DFT results

| Formula | Space group | System | Method | Remark | Total EPC strength λ | Electronic MFP λ_e (T = 300 K) [nm] | observed |
|---|---|---|---|---|---|---|---|
| WNiB | Cmcm, orthorhombic | on the lattice of TaNiB | PBEsol | - | 0.363 | 6.076 | - |
| LaNiAl2 | Cmcm | - | r2SCAN | - | 0.335 | 6.765 | - |
| TaNbWCu3 | Pm, monoclinic | - | r2SCAN | - | 0.585 | 4.410 | - |
| Ti2N | Cmcm | - | r2SCAN | - | 0.262 | 8.786 | - |
| Ti3Mo2Zn | Cmmm, orthorhombic | - | r2SCAN | - | 0.649 | 3.574 | - |
| body-centered cubic tantalum | - | - | PBEsol | - | 0.947 | 3.668 | electron–phonon coupling constant = 0.69 (empirical, from tunnelling, Tc and specific heat) |
| rock salt tantalum carbide | Fm-3m, cubic | +2.25% shear strain between [001] and [110] | r2SCAN | doubtful | 0.982 | 3.614 | unstrained TaC (Fm-3m): electron–phonon coupling constant = 0.62 |
| ZrTiSi4 | Amm2 | - | r2SCAN | - | 0.170 | 14.79 | - |